Simulation summary

Within r²SCAN+rVV10, AlN (wurtzite), Zn content 16.7% and Ti content 16.7% of cation sites (zero stress, one Al$_{32}$Zn$_8$Ti$_8$N$_{48}$ special quasirandom structure (SQS)) is found to have an effective coordination number of N of 3.9 and a d$_{mean}$(N), bond length of 1.911 Å. t-ZrO$_2$ (space group P42/nmc) with 6.25% Y on cation sites, 1.56% compensating V_O and 3.12% uncompensated V_O, each per O site (zero stress, one Zr$_{30}$Y$_2$O$_{61}$ special quasirandom structure (SQS)) was studied in r2SCAN (remark: not checked against measurements), where its smallest pseudocubic lattice constant equals 5.102 Å, its second-longest pseudocubic lattice parameter equals 5.113 Å and its longest pseudocubic axis equals 5.192 Å. the fragmentation of an isolated GeH$_2$(OH$_2$) molecule into GeH$_2$⁻ and H$_2$O upon electron attachment was studied in CCSD(T)//ωB97X-D3(BJ) (remark: not checked against measurements), where its minimum energy thermochemically required for the reaction at 0 K equals -0.62 eV. The band of the bend of OH bonded to Al (mixed with the Al-O stretch of OH bonded to Al; 6 modes per cell) on (OH + H)/AlN(10$\bar{1}$0) at full coverage (one OH atop each surface Al, one H atop each surface N) (supercell cross-section 0.9 nm²) was studied in r²SCAN+rVV10, where its ω$_{harm}$ (lowest mode of the band) equals 793 cm⁻¹ and its highest harmonic frequency in the band equals 854 cm⁻¹. Within r²SCAN ΔSCF on r²SCAN+rVV10 geometries, an In atom (bonded to 3 Cl, and to 3 O of the surface) of intact adsorbed InCl3 on amorphous Al$_2$O$_3$ with 7.2 OH groups/nm² (surface concentration Γ = 0.90 nm⁻²) (remark: its lab check passed, but had no case like this; one small patch, and a learned potential made the glass; the surface is metastable, as it has a lower form; its calibration, in a metal, may not carry over; a bond of the surface opens) is found to have an In 3d5/2 core ionization energy (relative to the vacuum level of the surface with no adsorbate, calibrated using one experimental peak) of 450.45 eV. the elementary step *SiCl$_3$N(C(CH$_3$)(NCH(CH$_3$)$_2$))(CH(CH$_3$)$_2$) → *SiCl$_3$ + *iPr-amd on the Si termination of CoSi$_2$(111) (iPr-amd: N,N'-diisopropylacetamidinate) was studied in RPBE//rev-vdW-DF2 (remark: a lower, chelated state may have been missed; a lower path, on which other bonds change too, may exist; the reactant is unbound in this method, so this means little), where its forward barrier E$_a$,fwd, referenced to the adsorbed reactant equals 3.00 eV. Within PBEsol + Boltzmann transport with a constant mean free path, orthorhombic In$_2$LaPd (space group Cmcm) (r2SCAN-optimized geometry with lattice parameters a < c < b) (remark: the same calculation in r2SCAN missed its lab check) is found to have a Hall carrier concentration n$_H$ at 295 K (from the magnitude of the mean R$_H$) of 5.12 ×10²² cm⁻³ and a Hall mobility per nanometre of carrier mean free path (T = 295 K) of 0.715 cm²/(V s). Ge on Zr's site in monoclinic ZrO2 (space group P21/c) (net spin 0 μB at charge 0 and 1 μB at charge -1) was studied in HISS (remark: one charge is never the lowest (negative U); this method missed its lab check), where its (0/-1) CTL above the VBM equals 4.60 eV and its (0/-1) CTL below the CBM equals 1.53 eV. Ga-vacancy-assisted migration of Ga-site Si in β-Ga$_2$O$_3$ (path: the lowest for long-range travel within one plane, charge -2) was studied in r2SCAN (remark: depends on the cell's size; a rival form or path lies close; not checked against measurements), where its activation volume for migration (positive when the barrier increases with pressure) equals 3.4 Å3, its biaxial strain sensitivity of the activation energy for migration, (001) plane, tension positive equals -134 meV/% and its change in migration barrier per unit tensile strain, uniaxial stress along [100] equals 19 meV/%. an adlayer of acac on Si-terminated MnP-type RhSi(011) (axes b < a < c) (1.58 nm² cell, acac: acetylacetonate) was studied in rev-vdW-DF2, where its electron work function at a surface coverage of 2.5 nm⁻² equals 3.60 eV, its average Bader charge per adsorbate at a coverage of 2.5 nm⁻² equals -1.28 e, its electron work function at a surface coverage of 3.2 nm⁻² equals 3.99 eV and its average Bader charge per adsorbate at a coverage of 3.2 nm⁻² equals -1.07 e. Within r²SCAN+rVV10//rev-vdW-DF2, the reaction SiBrN(CH3)2* → SiN(CH3)2* + Br* on Si-terminated NbSi2(10-12) (remark: not checked against measurements) is found to have an energy change of the surface reaction, each species adsorbed on its own of -0.41 eV. Within CCSD(T)//ωB97X-D3(BJ), the gas-phase dissociative electron attachment e⁻ + PtMe → Pt⁻ + CH3 (remark: not checked against measurements) is found to have a minimum energy thermochemically required for the reaction at 0 K of 0.85 eV. Within transition-state theory on ωB97M-V//r²SCAN+rVV10 with a CCSD(T) cluster correction, the etch step (*O)2(*S)SiF + H(g) → (*O)(*S)SiF• + *OH (H• breaking the Si-O back bond, from the O side; S in place of one of the site's O neighbours) on α-cristobalite SiO2(101) with 4.9 single silanols per nm² (1.63 nm² cell) (remark: this method missed its lab check on barriers; a lower path may exist; semilocal DFT tends to lower or remove radicals' barriers) is found to have a log10 of the pseudo-first-order rate constant in s⁻¹ per free site, from the gas at 1 Torr and 25 °C of -27.1, a log10 of the pseudo-first-order rate constant in s⁻¹ per free site, from the gas at 1 Torr and 250 °C of -13.2 and a log10 of the pseudo-first-order rate constant in s⁻¹ per free site, from the gas at 1 Torr and 600 °C of -5.9. Within HSE06//r²SCAN+rVV10, the reaction 1/2 Br2(g) → Br(surface) on initially bare Si(100), with buckled dimers (p(2×2)), after adsorbing 13.5 Br per nm² (1.18 nm² cell) (remark: r2SCAN+rVV10 missed its lab check on metals; a rebuilt layer, which a real surface needn't reach) is found to have an average ΔE of reaction over the coverage range from zero to the present coverage of -1.51 eV and a mean ΔE$_{rxn}$ from 10.2 nm⁻² up to this coverage of -0.99 eV. Within scalar-relativistic PBE0, an isolated pair of neutral Nb and W atoms (lowest electronic state found, relative to the separate atoms) (remark: not checked against measurements) is found to have a V(r = 0.8 Å) of 607.5 eV, a V(r = 0.9 Å) of 359.9 eV and a V(r = 1 Å) of 214.1 eV. Within r²SCAN-D4//ωB97X-D3(BJ), the dissociative attachment process e + CH$_2$FCl → Cl⁻ + CH$_2$F in the gas phase (remark: not checked against measurements) is found to have a minimum energy thermochemically required for the reaction at 0 K of -0.10 eV.